{"compound": "P21/c Ba3P14(010) on Fm-3m NaI(100)", "method": "r2SCAN+rVV10 with HSE06 band edges", "Ev(film) - Ev(substrate) [eV]": 0.63, "Ec(film) - Ec(substrate) [eV]": -1.40}
{"compound": "Pmn21 Cu3PSe4(010) on Cmc21 Rb2Se3(110)", "method": "r2SCAN+rVV10 with HSE06 band edges", "Ev(film) - Ev(substrate) [eV]": 0.44, "Ec(film) - Ec(substrate) [eV]": -0.03}